Computed values

V_O defect in the interface region of GeO$_2$ on Ge(001), 1.9 Å into the amorphous GeO2 from interface 1, total charge 0, reaction: Ge-Ge + H2O → Ge-OH + H-Ge
functional: DFT (r2SCAN)
remark: one path at one site in one model; may include a change elsewhere in the stack; the products have a lower arrangement; not checked against measurements
energy of the final state relative to the neutral site alone and H2O in the gas: 0.31 eV